Computed values

## Ga7P5As2 in No. 160
HSE06 results
remark: doubtful: it includes the strain energy of another functional's geometry
E_f: -0.49 eV/atom

## LiCd2AlSe4 in No. 82, at 4 GPa
DD-r2SCANH results
calculated minimum direct band gap: 3.492 eV